Simulation summary

ScCu₂AlO₄ (C2/m) was studied in GGA-PBE (remark: doubtful: it includes the strain energy of another functional's geometry), where its energy of formation equals -2.15 eV per atom.
Within rigid-ion Morse (force field), BaSrTi₂O₆ (R3m) (biaxially strained by -0.75% in the (0001) plane) (remark: doubtful) is found to have an energy relative to the unstrained cell of 1.684 meV/atom and a mean in-plane stress, positive in tension of -2.929 GPa.
CSiO4 (F-43m) was studied in GGA-PBE, where its energy of formation equals -1.53 eV per atom.
Within PET-OMat-S (machine-learned potential), CuGaSSe (Cc) is found to have a bulk modulus of 67 GPa.